Computed values

Task: estimate the HISS result for a vacancy–Sn defect pair (V_In–Sn_In) in bixbyite In2O3 (space group Ia-3, #206) (first In site 6-coordinate by O, mean 2.18 Å, second In site 6-coordinate by O, mean 2.19 Å, spin-only moments 1 μB (charge -1) and 0 μB (charge -2), charge -2 in a higher-lying local minimum) (remark: one charge is never the lowest (negative U); the host also self-traps holes; such barriers missed their lab check, and real ones can be far lower).
Answer: Marcus hole-capture barrier, q = -2 0.16 eV

Q: What does r2SCAN-D4/SMD//B3LYP-D4 give for the aqueous-phase reaction of F⁻ with SiF3-SiH2SiH3 (Si cluster model) that breaks the Si-Si bond (3 additional explicit water molecules, 1 M etchant, associative mechanism) (remark: this method missed its lab check; the change with temperature is unreliable)?
A: The log10 k (Eyring, per bond, k in s⁻¹, 80 °C, 1 M etchant) is 3.4.

Q: What does LAK on r2SCAN geometries give for a Ga atom (bonded to 4 O; 3.61 Å from the defect) at an O vacancy holding two H (charge +2; as one H on metal and a hydroxyl; the missing O was bonded to 1 In, 1 Ga and 1 Zn; nearest metals Zn at 1.9 Å, Ga at 2.1 Å, In at 2.9 Å, Ga at 3.3 Å and Ga at 3.3 Å) in amorphous 1:2:1 indium-gallium-zinc oxide (remark: such values missed their lab check; a learned potential made the glass; the sign means little, as η is near 1)?
A: The gallium-71 quadrupolar coupling C_Q is 7.7 MHz.

Q: What does PBEsol ΔSCF on r2SCAN+rVV10 geometries give for a C atom (in C6H18N3Ti; bonded to 3 H and N; one of 6 alike) of the adsorbed product of the step Ti(NMe2)4 → Ti(NMe2)3* + NMe2* on Ru(0001) with a quarter monolayer of atomic oxygen adsorbed at hcp hollows in a (2×2) arrangement (adsorbate coverage of 0.99 per nm²) (remark: not checked against measurements; the product may have lower forms; the hole is probably overscreened in this small cell; a charge-transfer final state, so the main line may lie higher)?
A: The core-level C 1s binding-energy shift (relative to C bonded to 3 H and N in gaseous Ti(NMe2)4, a mean over 8 such atoms, after adding the adsorbate-free surface's work function) is 0.46 eV.

Task: estimate the RPBE//r2SCAN+rVV10 result for the etch step *NH2 + *NH → *N + NH3(g) (NH3 forming from NH2 and a neighbouring NH; once the site has reacted with 3 HCl) on bare cubic TaN(100), distorted (1.54 nm^2 surface supercell) (remark: not checked against measurements; its electronic state is in doubt; other bonds change too; the ideal slab's distortion is peculiar to this cell; the initial surface may have a lower form; the reference surface relaxed to a lower form).
Answer: ΔE to the separated products 0.92 eV, ΔEr to the separated products at the best site found 0.32 eV and reaction energy to the adsorbed products, before desorption -0.31 eV

Q: What does B3LYP-D4/C-PCM give for the intermediate in the aqueous oxidation of the Si-H bond of SiH(SiH3)F-H (a cluster model of silicon) by peracetic acid (3 further explicit waters, etchant at 1 mol/L, multistep oxidation; at this point: adduct)?
A: The Si–H(leaving group) distance is 1.485 Å, the d(Si–O) of the new bond is 1.960 Å and the angle between the newly bound group and the leaving group at the reaction center is 87 deg.

Q: What does r2SCAN+rVV10 give for the reaction HCl(g) → Cl(surface) + 1/2 H2(g) on initially clean Pd(111) after adsorption of 7.6 Cl atoms per nm² (0.79 nm^2 surface supercell) (remark: this method missed its lab check; its electronic state is in doubt; r2SCAN+rVV10's magnetism here may be an artefact)?
A: The integral reaction energy at this coverage, averaged from zero coverage is -0.74 eV.

Task: estimate the r²SCAN result for an ordered alloy with niobium at a site fraction x = 1/16 on the molybdenum sublattice of Mo (space group Im-3m, #229) (charge-neutral Mo15Nb cell with Pm-3m symmetry, uniaxial tensile loading along [100], all other stress components relaxed to zero).
Answer: stored elastic energy at 1% elongation 1.9 meV atom⁻¹, stored elastic energy at 2.5% elongation 11.7 meV atom⁻¹, stored elastic energy at 5% elongation 44.3 meV atom⁻¹, stored elastic energy at 7.5% elongation 94.5 meV atom⁻¹, stored elastic energy at 10% elongation 157.8 meV atom⁻¹ and stored elastic energy at 12.5% elongation 228.2 meV atom⁻¹

Task: estimate the r2SCAN ΔSCF on r2SCAN+rVV10 geometries result for a Co atom (bonded to N and 3 C) of intact adsorbed Co(CO)3(NO) on bare Ir(111) (coverage 0.98 per nm²) (remark: not checked against measurements; at best metastable, as a reacted form is lower; less sure for a transition metal in a compound).
Answer: EB(Co 2p3/2) + φ(adsorbate-free surface) − EB(Co 2p3/2 of gaseous Co(CO)3(NO), site bonded to N and 3 C) -3.13 eV, initial-state part of the Co 2p3/2 shift (relative to Co bonded to N and 3 C in gaseous Co(CO)3(NO), after adding the adsorbate-free surface's work function) -0.48 eV and final-state (screening) part of the Co 2p3/2 shift (relative to Co bonded to N and 3 C in gaseous Co(CO)3(NO), after adding the adsorbate-free surface's work function) -2.65 eV

Task: estimate the r²SCAN result for an O atom (bonded to 2 In and 1 Ga; to 3 In and 1 Ga without the defect; 2.99 Å from the defect) at interstitial H (charge +1; as a hydroxyl; nearest metals In at 2.8 Å, In at 2.9 Å, In at 2.9 Å, In at 3.0 Å and In at 3.0 Å) in amorphous 10:1:1 indium-gallium-zinc oxide (remark: not checked against measurements; a learned potential made the glass; includes a lasting rearrangement of the glass; without the cell's charged background, about 0.2 eV higher per unit of positive charge; with the core hole its sign may differ).
Answer: initial-state O 1s binding energy relative to the average for oxygen in the defect-free film 0.46 eV and O 1s BE shift (initial state only, same atom, defective minus pristine) -0.02 eV

Task: estimate the r2SCAN+rVV10//rev-vdW-DF2 result for the reaction Al(Me-amd)I2* → Al(Me-amd)I* + I* on Al/Cu-terminated η2-CuAl(001) (axes b < c < a) (Me-amd: N,N'-dimethylacetamidinate) (remark: the same calculation in rev-vdW-DF2 missed its lab check).
Answer: intrinsic activation energy of the surface step, from the adsorbed reactant 0.14 eV and apparent activation barrier, referenced to the gas-phase reactant -2.61 eV

Q: What does PBEsol ΔSCF on r2SCAN+rVV10 geometries give for a surface Hf atom (bonded to 5 O and N, and to F of the adsorbate; 1.2 Å below the adsorbate-free surface's top heavy atom) beside intact adsorbed MoF6 on monoclinic HfO2(001) after amination, with bridge-bonded NH2 at 3.8 nm⁻² and bridge-bonded OH at 3.8 nm⁻² (adsorbate coverage of 0.95 per nm²) (remark: its lab check passed, but had no case like this; the surface is metastable, as it has a lower form; its calibration, in a metal, may not carry over; at best metastable, as a reacted form is lower; less sure for a transition metal in a compound)?
A: The EB(Hf 4f7/2) (adsorbate-free surface E_vac = 0, calibrated to one experimental line) is 20.29 eV.